{"compound": "L21 PrAu2In", "method": "r2SCAN", "G-modulus [GPa]": 17, "E [GPa]": 48}
{"compound": "LaMg3Ru", "space_group": "P21/m", "method": "r2SCAN", "heat of formation [eV per atom]": -0.15}
{"compound": "Ca4MnO5", "space_group": "R-3m", "method": "r²SCAN+U", "K_0 [GPa]": 124}
{"compound": "SrInN", "space_group": "P4/nmm", "method": "r2SCAN", "density ρ [g/cm^3]": 5.75, "formation energy with respect to competing phases [meV per atom]": 32, "cohesive energy (E_coh) [eV per atom]": 3.60, "electronic density of states at the Fermi level N(E_F) [per eV per atom]": 0.16}